At the r2SCAN level, Mg2Hg2ZnS5 (R3m, No. 160) shows an average electron effective mass of 0.15 m_0. At the r²SCAN-L level, MgSiAs2 (Pna21) shows an average electron effective mass of 0.42 m_0. According to r2SCAN, ordered Ga0.8Al0.2P (Imm2, No. 44) (remark: doubtful) has an average electron effective mass of 0.34 m_0. At the r2SCAN level, NaScOsH6 (F-43m) shows an average electron effective mass of 0.96 m_0. According to r²SCAN-L, Al3PAs2 (P3m1, No. 156) has an average electron effective mass of 0.34 m_0. At the PBEsol level, CaS3 (Aea2) shows an average electron effective mass of 0.62 m_0. At the optPBE-vdW level, VNO2F6 (Cmmm, No. 65) (remark: doubtful) shows an average electron effective mass of 6.72 m_0. According to PBEsol, Be2SiGeP3Sb (P1, No. 1) (remark: doubtful: the gap is so narrow that the bands may be inverted) has an average electron effective mass of 0.27 m_0. According to PBEsol, Mg2HgP2 (P3m1, No. 156) (remark: doubtful: the gap is so narrow that the bands may be inverted) has an average electron effective mass of 0.21 m_0. According to HLE17, Ca2ThTe3S (Amm2, No. 38) (remark: doubtful) has an average electron effective mass of 3.75 m_0. At the r²SCAN+D4 level, KLi2BiS4 (I-42m, No. 121) shows an average electron effective mass of 0.65 m_0. At the PBEsol level, SrCa5P3At3 (Cm, No. 8) (remark: doubtful) shows an average electron effective mass of 0.45 m_0. At the r²SCAN+SOC level, LuTaS4 (C2/c, No. 15) shows an average electron effective mass of 0.47 m_0. According to TASK, CsLiS (R-3m, No. 166) has an average electron effective mass of 0.72 m_0. According to r2SCAN, RbCsO (F-43m, No. 216) has an average electron effective mass of 0.36 m_0. According to MGGAC, Ba2MgS2I2 (I4/mmm) has an average electron effective mass of 0.52 m_0. At the WC level, RbLiS (P4/nmm, No. 129) shows an average electron effective mass of 0.31 m_0. According to r²SCAN+D4+SOC, MgAgCl3 (P-31m, No. 162) has an average electron effective mass of 0.48 m_0. According to r2SCAN, Ca6SSe5 (C2/m, No. 12) (remark: doubtful) has an average electron effective mass of 0.40 m_0. According to PBEsol, BaPtSO6 (P312, No. 149) has an average electron effective mass of 1.99 m_0. At the PBEsol level, K2GaYO4 (P2/m, No. 10) shows an average electron effective mass of 0.33 m_0. According to r2SCAN, Cs2LiAgThO4 (Cm, No. 8) has an average electron effective mass of 0.72 m_0. At the PBEsol level, PbLaNaSeTe2 (Cmcm, No. 63) shows an average electron effective mass of 0.36 m_0. According to SOGGA, ordered AlP0.6As0.4 (I-4m2, No. 119) (remark: doubtful) has an average electron effective mass of 0.35 m_0. At the HSE06 level, ordered Ge0.7Si0.3 (Imm2, No. 44) shows an average electron effective mass of 0.25 m_0. According to PBEsol, CsRbNiO2 (Cmcm, No. 63) has an average electron effective mass of 4.43 m_0. According to HSEsol, Ba2ScO3F (P4/nmm, No. 129) has an average electron effective mass of 0.60 m_0. At the r²SCAN+D3(BJ)-ATM level, LuInGa2N4 (I-4) shows an average electron effective mass of 0.21 m_0. According to HSE06, Li4MgN2 (R-3m, No. 166) has an average electron effective mass of 0.23 m_0. According to r²SCAN+D3(BJ)-ATM, Na2LiRhH6 (Fm-3m) has an average electron effective mass of 0.68 m_0. According to PBEsol+D3(BJ), Te3SeO8 (Ama2, No. 40) has an average electron effective mass of 1.05 m_0. At the SOGGA level, Cs2Pb2Br3Cl3 (Cm, No. 8) shows an average electron effective mass of 0.63 m_0.